Nb$_3$Au$_2$ (I4/mmm, No. 139); r²SCAN; heat of formation -0.20 eV/atom
NbCo2Zn (Fm-3m); TM; average volume per atom 12.6 Å³ per atom
Ga$_3$NP$_2$ (Imm2, No. 44), same cell size and shape as Al$_3$NP$_2$; r2SCAN+D3(BJ); calculated band gap 0.76 eV
Zr3N2 (R-3m); r²SCAN; a 3.265 Å; lattice constant c 23.66 Å; density ρ 6.882 g/cm^3; mean NN distance 2.297 Å; shortest center-to-vertex distance in the N coordination polyhedron 2.292 Å; d$_{max}$ from N to its first coordination shell 2.304 Å
tetragonal SiS$_2$, biaxially strained by +0.8% in the (100) plane; r²SCAN; ΔE vs. the undeformed cell 0.626 meV/atom; mean in-plane stress σ$_∥$ (positive = tensile) 0.625 GPa
LiZrIrPb (F-43m); MS2; calculated minimum direct band gap 2.014 eV
ordered Hf$_{0.5}$Ti$_{0.5}$O$_2$ (I4$_1$md, No. 109); HSE; calculated band gap 4.02 eV; vs observed: Hf0.5Ti0.5O2 (orthorhombic, Pbcn): optical gap = 3.42 eV (film, annealed, indirect allowed transition, XPS Hf:Ti 0.38:0.62, optical absorption)
ordered CsAuTe$_{2.5}$Se$_{0.5}$ (C2, No. 5); PET-OMat-S (machine-learned potential); compression modulus 10 GPa